Calculated properties

When zinc-blende Si0.5Ge0.5 is calculated with PBEsol on HSE06 bands+SOC, the electron mobility (directional average, 300 K) is 938.7 cm² V⁻¹ s⁻¹, the electron mobility μ_n (avg. in strained plane, T = 300 K) is 938.7 cm² V⁻¹ s⁻¹, the μ_e at 300 K (⊥ strained plane) is 938.7 cm² V⁻¹ s⁻¹, the one-third of the trace of the hole mobility tensor at 300 K is 1426 cm² V⁻¹ s⁻¹, the hole mobility at 300 K averaged over directions in the strained plane is 1426 cm² V⁻¹ s⁻¹ and the hole mobility perpendicular to the strained plane at 300 K is 1426 cm² V⁻¹ s⁻¹.